DFT results

TlCaMnCl6 (P-3)
functional: r2SCAN+U+rVV10
electron effective mass: 4.60 m_e

BaMo2O5(SeO3)2 (Cmc21)
functional: r2SCAN
electron effective mass: 3.60 m_e

TlZnPdF6 (Imma)
functional: r2SCAN
electron effective mass: 8.00 m_e

Cs3LaSm2Te6 (C2/m)
functional: r2SCAN+rVV10
electron effective mass: 0.50 m_e

LiCoCl3 (P21/m)
functional: r2SCAN+U+rVV10
electron effective mass: 33.00 m_e

InTi2Cl8 (C2/m)
functional: r2SCAN+U+rVV10
electron effective mass: 20.00 m_e

K2Na3InO4 (Pnnm)
functional: r2SCAN
electron effective mass: 0.40 m_e

MnSnGe2Br8 (P-1)
functional: r2SCAN+U+rVV10
electron effective mass: 0.58 m_e

KCa4(BO3)3 (Ama2)
functional: r2SCAN
electron effective mass: 0.57 m_e

CH10BN3 (I41/amd)
functional: r2SCAN+rVV10
electron effective mass: 4.00 m_e

delafossite LaCuO2 (R-3m)
functional: r2SCAN
electron effective mass: 0.79 m_e

AgTa2F11 (Ibam)
functional: r2SCAN
electron effective mass: 5.20 m_e

VSe2 (Cmce)
functional: r2SCAN+rVV10
electron effective mass: 1.30 m_e

Tl3AlCl6 (Cmc21)
functional: r2SCAN+rVV10
electron effective mass: 1.00 m_e

NaTeO2Br (P21/m)
functional: r2SCAN
electron effective mass: 1.10 m_e

Rb2SrNpS4 (P2/m)
functional: r2SCAN+rVV10
electron effective mass: 9.60 m_e

Cs2AuF6 (I4/mmm)
functional: r2SCAN
electron effective mass: 8.70 m_e

GaGeBr (Cmcm)
functional: r2SCAN+rVV10
electron effective mass: 0.12 m_e

Li4CoFeO6 (P1)
functional: r2SCAN+U
electron effective mass: 2.50 m_e

MgIn2S4 (Fd-3m)
functional: r2SCAN
electron effective mass: 0.40 m_e

MgHgTe2 (P3m1)
functional: r2SCAN+rVV10
electron effective mass: 0.08 m_e

lithium beryllium silicate (Li2BeSiO4) (C2221)
functional: r2SCAN
electron effective mass: 0.58 m_e

NaHgMnCl5 (C2/c)
functional: r2SCAN+U+rVV10
electron effective mass: 0.64 m_e

C6H18N2O6P2 (P21/c)
functional: r2SCAN+rVV10
electron effective mass: 1.10 m_e